Calculated properties

clean (111) facet of Cu, reaction [C4H9S]* + Ru(EtCp)(dmpd) → dmpd* + [C4H9S]Ru(EtCp) (Ru(EtCp)(dmpd) = (2,4-dimethylpentadienyl)(ethylcyclopentadienyl)ruthenium) at a full inhibitor layer of butanethiol (bound by BuSH → C4H9S* + ½ H2; 6.1 per nm²), 1.48 nm² cell, gas at 10 Pa | transition-state theory on optB88-vdW//r²SCAN+rVV10 (remark: not checked against measurements; a surface atom is drawn up, over an unknown barrier; an inhibitor lifts off the surface, over an unknown barrier; from a constrained structure, not a true saddle; its electronic state is in doubt; with estimated vibrations) | lg(k/s⁻¹) for the reaction starting from the adsorbed state, 250 °C -25.4
H/O/TiN(111) with a full O layer on the next-layer N sites and an H:O ratio of 1:3, H sitting on O, reaction O-H* + Ru(cymene)(chd) → O-Ru(chd)(cymene·H)* (Ru(cymene)(chd) = (1,3-cyclohexadiene)(p-cymene)ruthenium), 0.93 nm² cell, gas at 10 Pa | transition-state theory on optB88-vdW//r²SCAN+rVV10 (remark: r2SCAN+rVV10 missed its lab check on sticking probabilities; crowded by its periodic images; from a constrained structure, not a true saddle; with estimated vibrations) | lg(k/s⁻¹) for the reaction starting from the adsorbed state, 250 °C 2.9
a-SiO2 (4.1 OH/nm²), reaction O-H* + RuO4 → O-RuO3(OH)* at a full inhibitor layer of (dimethylamino)dimethyl(octyl)silane (bound by SiMe2(nOct)(NMe2) + H* → SiC10H23* + C2H7N; 2.8 per nm²), less one molecule per cell,, 1.45 nm² cell, gas at 10 Pa | transition-state theory on HSE06-D3(BJ)//r²SCAN+rVV10 (remark: not checked against measurements; an unconfirmed saddle; one patch of a glass that a learned potential made; the reference layer relaxed to a lower form; the slab has a lower form; with estimated vibrations) | lg(k/s⁻¹) for the reaction starting from the adsorbed state, 250 °C -1.5
a-HfO2 (6.7 OH/nm²), reaction O-[C3H9Si]* + HfCp(OMe)3 → O-Hf(C5H5)(OMe)2* + [C3H9Si]OMe (HfCp(OMe)3 = (cyclopentadienyl)trimethoxohafnium) at a full inhibitor layer of (dimethylamino)trimethylsilane (bound by SiMe3(NMe2) + H* → SiC3H9* + C2H7N; 2.5 per nm²), less one molecule per cell,, 1.19 nm² cell, gas at 10 Pa | transition-state theory on HSE06-D3(BJ)//r²SCAN+rVV10 (remark: not checked against measurements; from a constrained structure, not a true saddle; one patch of a glass that a learned potential made; with estimated vibrations) | lg(k/s⁻¹) for the reaction starting from the adsorbed state, 250 °C -0.7